Calculated properties

Formula; Symmetry; System; Method; Remark; Result
Ti₂CrMo; P4/mmm; fixed V₂CrMo cell; rMS-RPBEl; -; "density of electronic states g(E) within roughly 0.2 eV on either side of the Fermi level 1.047 states/eV per atom; average Fermi velocity 4.158 10⁵ m/s; DOS spin polarization near EF -26.23 %; largest single-site spin moment (m_max) 1.939 μ_B"
Ti₂Mn₄Al₃; P3̄m1; -; MN15-L; doubtful; "density of electronic states g(E) within roughly 0.2 eV on either side of the Fermi level 0.671 states/eV per atom; DOS spin polarization near EF -33.89 %; largest single-site spin moment (m_max) 3.297 μ_B"
Nb2VCr; P4/mmm; -; r2SCAN; -; "density of electronic states g(E) within roughly 0.2 eV on either side of the Fermi level 1.389 states/eV per atom; average Fermi velocity 3.995 10⁵ m/s; second-order elastic constant C11 285.8 GPa; second-order elastic constant C12 155.9 GPa; second-order elastic constant C13 143.0 GPa; second-order elastic constant C33 277.9 GPa"
TiTa₂Ge₆; C222; +1.6% uniaxial strain parallel to [001]; BEEF-vdW; -; "density of electronic states g(E) within roughly 0.2 eV on either side of the Fermi level 0.301 states/eV per atom; uniaxial stress σ (positive in tension) 5.069 GPa"